First-principles data

hBN:C,O [C_B at (0,0), (1,1) + C_N at (-1,-1), (0,0), (1,1) + O_N at (-1,0), strain (+1.7%, +1.7%)] was studied in r²SCAN ΔSCF energy and orbital transition dipole, with a fixed refractive index, where its radiative lifetime (τ<sub>r</sub>) equals 1.92 ns. Within r²SCAN+rVV10, a (01-12)-oriented surface of CdHgO<sub>2</sub> (R-3m, rhombohedral) is found to have a surface energy per unit area of 0.59 J m-2.